r2SCAN+rVV10 run on lone Mo ad-atom on Cu(110) (remark: functionals disagree on its spin) finished: adatom–Cu bond length (shortest) at the lowest-barrier diffusion transition state = 2.45 angstrom, z_TS − z_top(clean) for the lowest-barrier hop = 1.35 angstrom, atoms-in-molecules (AIM) charge at the saddle point of the minimum-barrier hop = 0.41 e, unsigned Hirshfeld spin moment of the adatom in the transition state for the easiest hop = 3.70 μB